DFT results

DFT-PBE predicts that the (10-10) surface of TiNbC2 (R-3m) (5.4 Å film) has a specific surface energy of 3.60 J/m².
DFT-PBEsol predicts that Ta2W2C3N (Fmm2) has an energy relative to the composition-weighted average of TaWN2 and TaWC2 in their Pmm2 forms of -129.9 meV atom⁻¹.
DFT (LDA) predicts that a (001)-oriented BC8 C surface (hydrogen-terminated film, 4.5 Å thick) has an ionization potential (IP) of 4.18 eV.
DFT (r2SCAN) predicts that a (010)-oriented Sc4AlInN6 surface (C2/m, No. 12) (9.4-Å-thick slab) has an ionization potential (IP) of 3.62 eV.